First-principles data

Within vdW-DF3-opt2, VGa [Cmcm] is found to have a DOS near E$_{F}$ (about ±0.2 eV) of 0.590 states/eV per atom and a mean magnitude of the group velocity on the Fermi surface of 2.864 10⁵ m/s.